Computed values

the gas-phase reaction [InMe]2 → 2 InMe by CCSD(T)//PBE0-D3(BJ) => enthalpy change of dissociation at 298 K 26.7 kJ mol⁻¹